Simulation summary

With GW (G0W0@PBE), we obtain for C7 Si1 (space group P-43m) ((001) plane strained biaxially by +2%) a calculated lowest direct bandgap of 3.513 eV.